Computed values

With r2SCAN, we obtain for an In atom (with a share of the trapped electrons; neighbours O at 2.09, 2.15, 2.22 and 2.28 Å; nearest metal In at 2.68 Å; 4.54 Å from the defect) at an O vacancy holding one H (charge -1; as H on metal; the missing O was bonded to 1 In, 1 Ga and 1 Zn; nearest metals Ga at 1.8 Å, Zn at 1.9 Å, In at 2.6 Å, Ga at 2.8 Å and Ga at 3.4 Å) in low-density amorphous InGaZnO4 (5.53 g/cm³) (remark: not checked against measurements; a learned potential made the glass; metals trap two of the electrons, and in HSE06 such forms are almost never as stable as charge +1; without the cell's charged background, about 0.2 eV higher per unit of positive charge; with the core hole its sign may differ) an initial-state In 1s binding-energy shift (relative to its element's mean in the defect-free film) of 0.26 eV and an initial-state In 1s binding-energy shift (relative to the same atom without the defect) of -0.07 eV.